| Crystal | Space group | Theory | Result | experiment |
|---|---|---|---|---|
| Sr3PtN2S2 | Cm | r²SCAN | mass density 4.43 g cm⁻³; energy relative to competing phases 95 meV atom⁻¹; energy of cohesion 4.77 eV atom⁻¹; density of states at the Fermi level 0.07 per eV per atom | - |
| C1 Mo3 Ta3 | P4/mmm | r²SCAN | mass density 13.12 g cm⁻³; energy relative to competing phases 120 meV atom⁻¹; energy of cohesion 7.17 eV atom⁻¹; density of states at the Fermi level 0.38 per eV per atom | - |
| In2 Mg4 O8 | P2_1/c | r²SCAN | mass density 5.13 g cm⁻³; energy relative to competing phases 94 meV atom⁻¹; energy of cohesion 4.72 eV atom⁻¹ | - |
| barium carbide (BaC2) | Cmcm | r²SCAN | mass density 4.28 g cm⁻³; energy relative to competing phases 123 meV atom⁻¹; energy of cohesion 5.77 eV atom⁻¹ | BaC2 (tetragonal, I4/mmm): density 3.895 g/cm³ (X-ray) |
| Ir1 Se4 Ta1 | Pmn2_1 | r²SCAN+rVV10 | mass density 8.70 g cm⁻³; energy of cohesion 5.21 eV atom⁻¹ | - |
| MnRuO3(SO4) | P-1 | r²SCAN+U+rVV10 | mass density 4.09 g cm⁻³; energy relative to competing phases 72 meV atom⁻¹ | - |
| Cu1 N3 Zr2 | R3m | r²SCAN | mass density 6.55 g cm⁻³; energy relative to competing phases 89 meV atom⁻¹; energy of cohesion 6.26 eV atom⁻¹ | - |
| Hf1 O6 Ti2 | C2/c | r²SCAN | mass density 6.10 g cm⁻³; energy relative to competing phases 23 meV atom⁻¹; energy of cohesion 7.10 eV atom⁻¹ | - |
| Cu2 Mn6 Ti3 Zr1 | P3m1 | r²SCAN | mass density 6.25 g cm⁻³; energy of cohesion 4.03 eV atom⁻¹; density of states at the Fermi level 0.417 per eV per atom | - |
| B1 Cr4 | P4/mcc | r²SCAN | mass density 5.79 g cm⁻³; energy relative to competing phases 441 meV atom⁻¹; energy of cohesion 3.76 eV atom⁻¹; density of states at the Fermi level 0.36 per eV per atom | B1 Cr4 (Fddd): density 6.24 g/cm³ (X-ray) |
| Al3 Mn1 Y2 | R-3m | r²SCAN | mass density 4.32 g cm⁻³; energy relative to competing phases -26 meV atom⁻¹; energy of cohesion 4.21 eV atom⁻¹; density of states at the Fermi level 0.52 per eV per atom | - |
| O6 Tc1 Te2 | Pmmn | r²SCAN | mass density 6.00 g cm⁻³; energy relative to competing phases 77 meV atom⁻¹; energy of cohesion 4.29 eV atom⁻¹ | - |
| Co1 Pd2 Se2 | Ibam | r²SCAN | mass density 8.91 g cm⁻³; energy relative to competing phases 62 meV atom⁻¹; energy of cohesion 3.85 eV atom⁻¹; density of states at the Fermi level 0.48 per eV per atom | - |
| Cu1 Lu1 O3 | Pbcm | r²SCAN+U | mass density 8.23 g cm⁻³; energy relative to competing phases 50 meV atom⁻¹ | - |
| Sr2RuH6 | Fm-3m | r²SCAN | mass density 4.29 g cm⁻³; energy relative to competing phases -260 meV atom⁻¹; energy of cohesion 3.36 eV atom⁻¹ | density 4.25 g/cm³ (fluorite-type metal lattice) |
| C1 Cu1 F6 | P2_1 | r²SCAN+rVV10 | mass density 3.23 g cm⁻³; energy relative to competing phases 45 meV atom⁻¹; energy of cohesion 4.07 eV atom⁻¹ | - |